Calculated properties

compound	space group	system	method	remark	result
(V_O + H) near the interface of GaN(0001) with overlying Al2O3	-	Ga-face (0001) GaN/a-Al2O3 interface 1, 1.1 Å into the Al2O3	DFT (r2SCAN)	one site in one model; shallow levels aren't counted; the passivant doesn't stay bonded at the defect; includes a wider rearrangement of the stack	equilibrium charge state with E_F = E_VBM of GaN 3 e; stable charge state at the CBM of GaN 1 e
polar orthorhombic (Pca21) Hf0.5Zr0.5O2 with La on 6.25% of the cation sites and Cl on 3.12% of the anion sites	-	fully relaxed (zero stress), one Hf15Zr15La2O62Cl2 SQS realization, single ferroelectric domain, Voigt axes 1 ∥ long lattice vector and 3 ∥ P counted from fluorite	DFT (PBEsol)	not checked against measurements	stiffness tensor element c44 74 GPa; stiffness tensor element c55 81 GPa; stiffness tensor element c66 113 GPa
one P atom on a suspended h-BN monolayer with a V_B whose 3 rim atoms are O-substituted	-	-	RPBE-D3(0) on r²SCAN+rVV10 geometries	barely checked against measurements	BE at the most stable site (vs. gas-phase atom, positive if bound) 0.14 eV; ΔE vs a pristine-sheet adatom (deepest site) 0.00 eV
gaseous AsH2(OtBu)	-	name: (tert-butoxy)arsine	binary-encounter-Bethe (BEB) theory on G0W0 levels//ωB97X-D3(BJ)	not checked against measurements	electron-impact TICS at 70 eV 18.0 Å²; electron-impact TICS at 100 eV 17.4 Å²; electron-impact TICS at 200 eV 13.7 Å²; electron-impact TICS at 500 eV 7.98 Å²; electron-impact TICS at 1000 eV 4.82 Å²
wurtzite gallium nitride	P63mc	silicon–cadmium complex (Si_Ga–Cd_Ga), charge +1, spin 1/2, about C1 symmetry, nucleus: Ga with 4 N at 1.93 to 1.95 Å, 1.95 Å from the atom with the most spin, the higher in isotropic coupling's size of 2 such	DD-PBE0 on HSE06 geometries	the isotropic part lacks core polarization	⁶⁹Ga isotropic hyperfine coupling -79.0 MHz; anisotropic part (A∥ − a_iso)/2 of the ⁶⁹Ga hyperfine interaction 1.51 MHz
gas-phase ion-pair formation e⁻ + MnEt(CO)5 → Mn(CO)5⁻ + C2H5⁺ + e⁻	-	-	ωB97M-V//ωB97X-D3(BJ)	not checked against measurements; far from the other functionals; the double hybrid and the other functionals disagree	thermodynamic threshold (T = 0 K) 7.58 eV
bond-breaking step CH3OH* → CH2OH* + H* on oxygen-precovered molybdenum (110), 8.0 O nm⁻²	-	supercell area of 1.12 nm²	harmonic transition-state theory on rev-vdW-DF2	this method missed its lab check on clean surfaces' barriers; any barrier to entering the layer is left out	log10(reaction probability per collision from the gas) at 300 °C, site blocking by the layer ignored -5.6
bare RuO2(110)	-	ordered monolayer of the amine C6H7N (R-NH2 → RNH2*, R = phenyl), 2.55 molecules per nm², 1 per cell	optB88-vdW on rev-vdW-DF2 geometries	not checked against measurements; r2SCAN+rVV10's magnetism here may be an artefact; noisy by about 0.05 eV	work function of the unfunctionalized surface 5.75 eV
the aqueous oxidation of the Si-H bond of Si(SiH3)2F-H (a cluster model of silicon) by H2O2 with F⁻	-	3 further explicit waters, etchant at 1 mol/L, its parts already together, multistep oxidation	ωB97M-V/SMD//B3LYP-D4	this method missed its lab check; no saddle was found, so a constrained structure stands in for it	ΔG‡(TS1) vs. separated reactants (Si–O formation + H transfer, 25 °C) 28.3 kJ mol⁻¹
Si	Fd-3m	interstitial Hf at the 90° Shockley partial, Burgers vector 1/6⟨112⟩, line along ⟨110⟩, glide plane (111), core structure: glide set, with the single-period reconstruction, one defect per 15.4 Å of line	DFT (r2SCAN)	this method missed its lab check; the clean core has a lower form, which was corrected for	dislocation binding energy of the defect with charge +1, positive if attractive 1.22 eV; dislocation binding energy of the defect with charge +2, positive if attractive 1.36 eV; dislocation binding energy of the defect with charge 0, positive if attractive 1.49 eV
amorphous In-Ga-Zn oxide (In:Ga:Zn = 1:3:2)	-	Zn atom (neighbours O at 1.87, 1.92, 1.97 and 2.30 Å; nearest metal Ga at 2.87 Å; 2.61 Å from the defect) at an O vacancy (charge +2; the missing O was bonded to 2 Ga and 1 Zn; nearest metals Ga at 1.9 Å, Zn at 2.6 Å, Ga at 2.6 Å, Ga at 3.3 Å and Zn at 3.4 Å)	HSE06 on r²SCAN geometries	such values missed their lab check; a learned potential made the glass	zinc-67 quadrupolar coupling C_Q 34.0 MHz; quadrupolar asymmetry parameter η_Q 0.63
Ge(111) with a monolayer of H (one on each outermost Ge atom)	-	etch step (*Ge)GeH2Cl → *GeCl + GeH2(g) (GeH2 leaving), cell area 1.25 nm²	r²SCAN+rVV10	-	ΔZPE (separated products minus reactants) -0.14 eV
amorphous multicomponent oxide with In, Ga and Zn cations in a mole ratio of 1:4:1	-	Ga atom (bonded to 4 O; 3.28 Å from the defect) at interstitial H (charge +1; as a hydroxyl; nearest metals Ga at 2.2 Å, Zn at 2.4 Å, Ga at 2.7 Å, In at 2.8 Å and In at 2.9 Å)	DFT (r2SCAN)	not checked against measurements; a learned potential made the glass; without the cell's charged background, about 0.2 eV higher per unit of positive charge; with the core hole its sign may differ	initial-state Ga 1s core-level binding energy shift relative to the Ga average in the defect-free film 0.21 eV; initial-state Ga 1s core-level binding energy shift relative to the same atom in the defect-free structure 0.26 eV
polar orthorhombic (Pca21) ZrO2 with Sc on 6.25% of the cation sites and H on 3.12% of the anion sites	-	zero stress, one Zr30Sc2O62H2 SQS supercell, coherent switching path through the t-phase	HSE06 on r²SCAN+rVV10 geometries	-	calculated energy gap (at the transition state) 5.5 eV
amorphous CaMgSi2O6	-	reaction Si-O + NH3 → Si-NH2 + H-O of one molecule with one Si-O bond, at one 1.6 Å bond picked as typical, with the attacked Si bonded to 4 O, and the leaving O to 1 Si, 1 Mg and 1 Ca at angles of 118° and 144° to the bond	PBE0-D3(BJ) on r²SCAN+rVV10 geometries	a learned potential made the glass	calculated Γ-point band gap of the cell before the molecule is introduced 6.59 eV; calculated zone-centre energy gap of the cell before the neighbouring molecule reacts 6.65 eV; calculated Γ-point band gap of the product supercell 6.68 eV
amorphous phase of As2Se3	-	reaction As-Se + HCl → As-Cl + H-Se of one molecule with one As-Se bond, at one 2.4 Å bond picked as typical, with the attacked As bonded to 3 Se, and the leaving Se to 1 Se and 1 As at an angle of 97° to the bond	r²SCAN+rVV10	not checked against measurements; a learned potential made the glass; includes a lasting rearrangement of the glass	pre-reaction complex (PRC) formation energy from the free gas molecule and the empty glass host -0.44 eV
pentamolybdenum trisilicide	I4/mcm	W5Si3-type crystal, [001] tensile test, cell otherwise free to relax	DFT (r2SCAN)	-	true stress at 1% tensile strain 3.42 GPa; true stress at 2.5% tensile strain 8.04 GPa; true stress at 5% tensile strain 14.3 GPa; true stress at 7.5% tensile strain 19.1 GPa
a shorted capacitor of polar (Pca21) ZrO2 (001) between WSi2(110) electrodes	-	8 cation planes thick, tetragonal WSi2 strained to fit the film, abrupt single-domain model, polarization counted from cubic fluorite	PBEsol with a finer k-mesh on r²SCAN+rVV10 geometries	the same calculation in HSE06 missed its lab check; the electrode is strained by up to 7.2%	electron Schottky barrier height with polarization pointing away from the interface 1.01 eV; electron barrier height for polarization directed toward the interface 1.97 eV; hole barrier height for polarization directed toward the interface 1.89 eV
FE PbZr0.5Ti0.5O3 (tetragonal, P4mm, (001) orientation) between the O-terminated (101) faces of two IrO2 electrodes shorted together	-	11 cation planes thick, ending in PbO, ordered alloy, rutile IrO2 strained to fit the film, single domain	r²SCAN+rVV10	not checked against measurements	electrode ε_2 (lower principal value, matched to film, tensile +) -5.9 %; higher principal epitaxial strain of the electrode on the film (tensile positive) 2.5 %
amorphous ternary oxide containing indium and gallium in a mole ratio of 1 to 1	-	H atom (neighbours In at 1.89 Å (which has 4 O), In at 1.99 Å (5 O); nearest O at 2.59 and 2.83 Å) at an O vacancy holding one H (charge 0; as H on metal; the missing O was bonded to 2 In and 1 Ga; nearest metals Ga at 2.0 Å, In at 2.0 Å, In at 2.1 Å, In at 3.7 Å and Ga at 3.7 Å)	DFT (r2SCAN)	not checked against measurements; a learned potential made the glass; it may ionize in a larger cell; this form is never the stable one in HSE06	¹H a_iso 127 MHz; ¹H HFCC (smallest-magnitude principal component) 124 MHz; principal ¹H hyperfine coupling constant of intermediate magnitude 125 MHz; ¹H hyperfine interaction along the principal axis of strongest coupling 133 MHz
gaseous HfCp(OMe)2	-	name: (cyclopentadienyl)dimethoxohafnium	G0W0@ωB97X-D3(BJ)//ωB97X-D3(BJ)	not checked against measurements	vertical ionization energy from occupied level 7 (counted from the HOMO, degenerate levels as one) 13.2 eV; vertical ionization energy from occupied level 8 (counted from the HOMO, degenerate levels as one) 13.4 eV; vertical ionization energy from occupied level 9 (counted from the HOMO, degenerate levels as one) 13.8 eV; vertical ionization energy from occupied level 10 (counted from the HOMO, degenerate levels as one) 15.0 eV; vertical ionization energy from occupied level 11 (counted from the HOMO, degenerate levels as one) 15.1 eV; vertical ionization energy from occupied level 12 (counted from the HOMO, degenerate levels as one) 15.3 eV
distorted cubic TaN(100), bare, with adsorbed SiI4	-	coverage 0.65 per nm², reacted: split into SiI2 (on Ta) and 2 × I (on Ta), 2 I-Si bonds opened	vdW-DF2	the same calculation in r2SCAN+rVV10 missed its lab check; the thin slab distorts; the surface is metastable, as it has a lower form; other products may be lower	reactive adsorption energy relative to the gas-phase molecule (negative = exothermic) -4.65 eV
reduced-density amorphous InGaZnO4 (ρ = 5.24 g cm⁻³)	-	O atom (bonded to 2 Ga and 1 Zn; 3.36 Å from the defect) at interstitial H (charge -1; as a hydroxyl; nearest metals Zn at 2.6 Å, In at 2.7 Å, Ga at 3.4 Å, Ga at 3.5 Å and Zn at 3.6 Å)	HSE06 on r²SCAN geometries	such values missed their lab check; a learned potential made the glass; metals trap two of the electrons, and in HSE06 such forms are almost never as stable as charge +1; includes a lasting rearrangement of the glass	¹⁷O quadrupole coupling constant (C_Q) 3.99 MHz
uncharged 180° domain wall in a CuInP2S6-type monolayer of CuYP2S6	-	started between two rows of mobile ions, two walls per 2 cells	r²SCAN+rVV10	not checked against measurements; the wall may be at a saddle, and functionals differ widely	domain wall energy (negative if stripe domains are favored) -10.06 meV/Å; maximum polar displacement within a domain as a fraction of the single-domain value 1.06